- LaMnSbO (space group P4/nmm), (100) surface, ending in LaMnSbO over LaMnSbO: r2SCAN calculated surface band gap 0.32 eV